{"formula": "MnRuP", "sg": "P-62m", "xc": "SevenNet-l3i5 (machine-learned potential)", "remark": "not the ground state", "volume per atom [Å3/atom]": 13.3}